non-crystalline SiO2 with free OH at an areal density of 1.4 nm⁻², etch step (*O)2Si(OH)2 + H2O(g) → (*O)Si(OH)3 + *OH (H2O breaking the Si-O back bond; once the site has reacted with 1 H2O), reaction site: Si, initial bonds to O: 1.61, 1.62, 1.63 and 1.63 Å, bond broken: 1.63 Å, cell area: 1.45 nm²
functional: transition-state theory on RPBE//r2SCAN+rVV10
remark: r2SCAN+rVV10 missed its lab check on barriers; a higher saddle may lie on the way; one patch of a glass that a learned potential made; one site of one small amorphous model; the surface is metastable, as it has a lower form
log10 of the rate of crossing the barrier in s⁻¹ (from the gas at 1 Torr, per free site, 25 °C): -19.1
log10 of the rate of crossing the barrier in s⁻¹ (from the gas at 1 Torr, per free site, 250 °C): -10.3
log10 of the rate of crossing the barrier in s⁻¹ (from the gas at 1 Torr, per free site, 600 °C): -5.5

H/Si(110) at a coverage of one H on every top-layer Si atom, etch step (*Si)(*SiH)2Si• + CF3I(g) → (*Si)(*SiH)2SiI + CF3(g) (the dangling bond taking I from CF3I), 1.25 nm² surface cell
functional: transition-state theory on rev-vdW-DF2//r2SCAN+rVV10
remark: r2SCAN+rVV10 missed its lab check on barriers; a barrierless path may exist; semilocal DFT tends to lower or remove radicals' barriers; the saddle may be that of another motion
log10 of the rate of crossing the barrier in s⁻¹ (from the gas at 1 Torr, per free site, 25 °C): 4.5
log10 of the rate of crossing the barrier in s⁻¹ (from the gas at 1 Torr, per free site, 250 °C): 3.0
log10 of the rate of crossing the barrier in s⁻¹ (from the gas at 1 Torr, per free site, 600 °C): 2.5

Ge(100)-2×1 with the dangling bond of every dimer atom saturated by one H, etch step (*Ge)2(*GeH)Ge• + NF3(g) → (*Ge)2(*GeH)GeF + NF2(g) (the dangling bond taking F from NF3), 1.28 nm² surface cell
functional: transition-state theory on RPBE//r2SCAN+rVV10
remark: r2SCAN+rVV10 missed its lab check on barriers; semilocal DFT tends to lower or remove radicals' barriers
log10 of the rate of crossing the barrier in s⁻¹ (from the gas at 1 Torr, per free site, 25 °C): -0.1
log10 of the rate of crossing the barrier in s⁻¹ (from the gas at 1 Torr, per free site, 250 °C): 1.3
log10 of the rate of crossing the barrier in s⁻¹ (from the gas at 1 Torr, per free site, 600 °C): 2.3

hydroxylated rutile SnO2(110) (4.7 terminal OH nm⁻², 4.7 bridging OH nm⁻²), reaction O-SnMe3* + H2O → O-SnMe2(OH)* + CH4 (co-reactant's ligand exchange; following O-H* + SnMe4 → O-SnMe3* + CH4; the grafted Sn is bonded to one O of the surface), 1.29 nm² surface cell
functional: transition-state theory on HSE06-D3(BJ)//r2SCAN+rVV10
remark: r2SCAN+rVV10 missed its lab check on barriers; other bonds change too; sensitive to the slab's thickness
log10 of the rate of crossing the barrier in s⁻¹ (from the gas at 1 Torr, per free site, 100 °C): -10.0
log10 of the rate of crossing the barrier in s⁻¹ (from the gas at 1 Torr, per free site, 200 °C): -7.7
log10 of the rate of crossing the barrier in s⁻¹ (from the gas at 1 Torr, per free site, 300 °C): -6.1
log10 of the rate of crossing the barrier in s⁻¹ (from the gas at 1 Torr, per free site, 400 °C): -5.0
log10 of the rate constant of crossing the barrier in s⁻¹ (from the adsorbed state, 100 °C): -7.8
log10 of the rate constant of crossing the barrier in s⁻¹ (from the adsorbed state, 200 °C): -3.7

InF3 (01-12), ligand transfer F* + HI → I* + HF, which hands I to a top In atom (originally bonded to 6 F), 1.17 nm² surface cell
functional: transition-state theory on RPBE//r2SCAN+rVV10
remark: r2SCAN+rVV10 missed its lab check on barriers
log10 of the rate of crossing the barrier in s⁻¹ (from the gas at 1 Torr, per free site, 150 °C): -0.7
log10 of the rate of crossing the barrier in s⁻¹ (from the gas at 1 Torr, per free site, 250 °C): 0.1
log10 of the rate of crossing the barrier in s⁻¹ (from the gas at 1 Torr, per free site, 350 °C): 0.6

GaF3(01-12) surface at a six-coordinate site, ligand transfer F* + SiHCl(CH3)2 → Cl* + SiHF(CH3)2, which hands Cl to a top Ga atom (originally bonded to 6 F), 2.01 nm² surface cell
functional: transition-state theory on r2SCAN+rVV10
remark: this method missed its lab check on barriers; a lower path may exist
log10 of the rate of crossing the barrier in s⁻¹ (from the gas at 1 Torr, per free site, 250 °C): 2.1
log10 of the rate of crossing the barrier in s⁻¹ (from the gas at 1 Torr, per free site, 350 °C): 1.8
log10 of the rate constant of crossing the barrier in s⁻¹ (from the adsorbed state, 150 °C): 1.2
log10 of the rate constant of crossing the barrier in s⁻¹ (from the adsorbed state, 250 °C): 3.4
log10 of the rate constant of crossing the barrier in s⁻¹ (from the adsorbed state, 350 °C): 4.9

hydroxylated wz-ZnO(0001) with 5.6 bridging OH per nm², reaction O-SnCl3* + H2O → O-SnCl2(OH)* + HCl (co-reactant's ligand exchange; following O-H* + SnCl4 → O-SnCl3* + HCl; the grafted Sn is bonded to one O and one OH of the surface), 1.08 nm² surface cell
functional: transition-state theory on RPBE//r2SCAN+rVV10
remark: r2SCAN+rVV10 missed its lab check on barriers; a higher saddle may lie on the way; the barrier may be largely the molecule's release from another site; the polar slab has an unscreened field; the products lie above the transition state; the saddle may be that of another motion
log10 of the rate of crossing the barrier in s⁻¹ (from the gas at 1 Torr, per free site, 300 °C): -0.2
log10 of the rate of crossing the barrier in s⁻¹ (from the gas at 1 Torr, per free site, 400 °C): 0.2
log10 of the rate constant of crossing the barrier in s⁻¹ (from the adsorbed state, 100 °C): 0.4
log10 of the rate constant of crossing the barrier in s⁻¹ (from the adsorbed state, 200 °C): 3.3
log10 of the rate constant of crossing the barrier in s⁻¹ (from the adsorbed state, 300 °C): 5.2
log10 of the rate constant of crossing the barrier in s⁻¹ (from the adsorbed state, 400 °C): 6.5

β-Si3N4(0001) with 6.0 NH2 and 6.0 NH per nm², reaction N-H* + TiBr4 → N-TiBr3* + HBr (first ligand exchange), 1.50 nm² cell
functional: transition-state theory on rev-vdW-DF2//r2SCAN+rVV10
remark: r2SCAN+rVV10 missed its lab check on barriers; a lower path may exist
log10 of the rate of crossing the barrier in s⁻¹ (from the gas at 1 Torr, per free site, 100 °C): -1.6
log10 of the rate of crossing the barrier in s⁻¹ (from the gas at 1 Torr, per free site, 200 °C): -1.3
log10 of the rate of crossing the barrier in s⁻¹ (from the gas at 1 Torr, per free site, 300 °C): -1.1
log10 of the rate of crossing the barrier in s⁻¹ (from the gas at 1 Torr, per free site, 400 °C): -1.0
log10 of the rate constant of crossing the barrier in s⁻¹ (from an intermediate, 100 °C): 1.8
log10 of the rate constant of crossing the barrier in s⁻¹ (from an intermediate, 200 °C): 4.1

diamond (111) (H-terminated apart from the reacting site), reaction H(g) + NH2* → NH* + H2(g) (abstraction by a radical) at a surface C atom, neighbouring C site occupied by H, cell area 0.88 nm²
functional: transition-state theory on HSE06-D3(BJ)//r2SCAN+rVV10 with a CCSD(T) cluster correction
remark: r2SCAN+rVV10 missed its lab check on barriers
log10 of the rate of crossing the barrier in s⁻¹ (from the gas at 1 Torr, per free site, 700 °C): 2.3
log10 of the rate of crossing the barrier in s⁻¹ (from the gas at 1 Torr, per free site, 900 °C): 2.8
log10 of the rate of crossing the barrier in s⁻¹ (from the gas at 1 Torr, per free site, 1100 °C): 3.1

clean monoclinic ZrO2(001) surface, etch step CCl4(g) → CCl3 (near the surface, with no covalent bond to it) + Cl (on 2 Zr), where the CCl3 is held as a cation (CCl4 breaking its C-Cl bond), 1.07 nm² surface cell
functional: transition-state theory on HSE06-D3(BJ)//r2SCAN+rVV10
remark: not checked against measurements; the saddle may be that of another motion; the surface is metastable, as it has a lower form
log10 of the rate of crossing the barrier in s⁻¹ (from the gas at 1 Torr, per free site, 25 °C): -4.0
log10 of the rate of crossing the barrier in s⁻¹ (from the gas at 1 Torr, per free site, 250 °C): -1.5
log10 of the rate of crossing the barrier in s⁻¹ (from the gas at 1 Torr, per free site, 600 °C): -0.1
log10 of the rate constant of crossing the barrier in s⁻¹ (from the adsorbed state, 25 °C): -3.4
log10 of the rate constant of crossing the barrier in s⁻¹ (from the adsorbed state, 250 °C): 3.5
log10 of the rate constant of crossing the barrier in s⁻¹ (from the adsorbed state, 600 °C): 7.1

4H-SiC(000-1), with one F on each top C atom, etch step F(g) → F (on its neighbour Si), with the surface's C-Si parted (the first reaction of F• near the C-Si back bond of (*Si)3CF), 0.98 nm² cell
functional: transition-state theory on HSE06-D3(BJ)//r2SCAN+rVV10 with a ωB97M-V cluster correction
remark: r2SCAN+rVV10 missed its lab check on barriers; another bond may react more easily; on the hexagonally stacked one of this polytype's two terraces; semilocal DFT tends to lower or remove radicals' barriers
log10 of the rate of crossing the barrier in s⁻¹ (from the gas at 1 Torr, per free site, 25 °C): 1.0
log10 of the rate of crossing the barrier in s⁻¹ (from the gas at 1 Torr, per free site, 250 °C): 2.4
log10 of the rate of crossing the barrier in s⁻¹ (from the gas at 1 Torr, per free site, 600 °C): 3.3

hydroxylated MgO(111), with 13.1 bridging OH per nm², reaction O-H* + Si2Cl6 → O-Si(SiCl3)Cl2* + HCl (first ligand exchange; SiCl3 = trichlorosilyl), 0.91 nm² supercell
functional: transition-state theory on r2SCAN+rVV10
remark: this method missed its lab check on barriers
log10 of the rate of crossing the barrier in s⁻¹ (from the gas at 1 Torr, per free site, 200 °C): -1.5
log10 of the rate of crossing the barrier in s⁻¹ (from the gas at 1 Torr, per free site, 300 °C): -1.2
log10 of the rate of crossing the barrier in s⁻¹ (from the gas at 1 Torr, per free site, 400 °C): -1.0
log10 of the rate constant of crossing the barrier in s⁻¹ (from the start of the path, 100 °C): 5.5
log10 of the rate constant of crossing the barrier in s⁻¹ (from the start of the path, 200 °C): 6.8
log10 of the rate constant of crossing the barrier in s⁻¹ (from the start of the path, 300 °C): 7.7

fluorinated anatase TiO2(001), with 4.7 terminal F per nm², etch step HCl(g) → Cl (on 1 Ti) + H (on 1 O), with the surface's Ti-F formed (HCl splitting its H-Cl bond, starting over Ti and O), 1.28 nm² cell
functional: transition-state theory on RPBE//r2SCAN+rVV10
remark: not checked against measurements
log10 of the rate of crossing the barrier in s⁻¹ (from the gas at 1 Torr, per free site, 25 °C): -7.5
log10 of the rate of crossing the barrier in s⁻¹ (from the gas at 1 Torr, per free site, 250 °C): -3.0
log10 of the rate of crossing the barrier in s⁻¹ (from the gas at 1 Torr, per free site, 600 °C): -0.4

LaF3 (0001), ligand transfer F* + B(OCH3)3 → OCH3* + BF(OCH3)2, which hands OCH3 to a top La atom (originally bonded to 9 F), 1.33 nm² surface cell
functional: transition-state theory on HSE06-D3(BJ)//r2SCAN+rVV10
remark: r2SCAN+rVV10 missed its lab check on barriers; a higher saddle may lie on the way; a lower path may exist; the products lie above the transition state; the saddle covers only a later part of the step
log10 of the rate of crossing the barrier in s⁻¹ (from the gas at 1 Torr, per free site, 150 °C): -2.1
log10 of the rate of crossing the barrier in s⁻¹ (from the gas at 1 Torr, per free site, 250 °C): -1.9
log10 of the rate of crossing the barrier in s⁻¹ (from the gas at 1 Torr, per free site, 350 °C): -1.7
log10 of the rate constant of crossing the barrier in s⁻¹ (from the adsorbed state, 150 °C): -2.0
log10 of the rate constant of crossing the barrier in s⁻¹ (from the adsorbed state, 250 °C): 0.9
log10 of the rate constant of crossing the barrier in s⁻¹ (from the adsorbed state, 350 °C): 2.8

amorphous Si2N2O surface bearing 1.7 NH2 groups, 3.4 OH groups and 3.4 NH groups per square nanometer, etch step (*NH)(*O)SiF2 + HF(g) → (*NH)SiF3 + *OH (HF breaking the Si-O back bond, with a neighbouring group of the surface as the proton's relay; once the site has reacted with 1 HF), the Si atom with initial neighbours F 1.58 Å, F 1.60 Å, O 1.62 Å, N 1.68 Å, cleaving its 1.62 Å bond, 1.18 nm² slab cell
functional: transition-state theory on RPBE//r2SCAN+rVV10
remark: r2SCAN+rVV10 missed its lab check on barriers; a higher saddle may lie on the way; its edge-sharing tetrahedra may be unusually reactive; one patch of a glass that a learned potential made; one site of one small amorphous model; the surface is metastable, as it has a lower form
log10 of the rate of crossing the barrier in s⁻¹ (from the gas at 1 Torr, per free site, 250 °C): -5.2
log10 of the rate of crossing the barrier in s⁻¹ (from the gas at 1 Torr, per free site, 600 °C): -2.4
log10 of the rate constant of crossing the barrier in s⁻¹ (from the adsorbed state, 25 °C): -11.1
log10 of the rate constant of crossing the barrier in s⁻¹ (from the adsorbed state, 250 °C): -1.1
log10 of the rate constant of crossing the barrier in s⁻¹ (from the adsorbed state, 600 °C): 4.1

bare β-Ga2O3(010) surface, reaction H2 → H* + H* (dissociative adsorption), 1.37 nm² surface cell
functional: transition-state theory on RPBE//r2SCAN+rVV10
remark: r2SCAN+rVV10 missed its lab check on barriers
log10 of the rate of crossing the barrier in s⁻¹ (from the gas at 1 Torr, per free site, 100 °C): 0.8
log10 of the rate of crossing the barrier in s⁻¹ (from the gas at 1 Torr, per free site, 200 °C): 1.3
log10 of the rate of crossing the barrier in s⁻¹ (from the gas at 1 Torr, per free site, 300 °C): 1.6
log10 of the rate of crossing the barrier in s⁻¹ (from the gas at 1 Torr, per free site, 400 °C): 1.9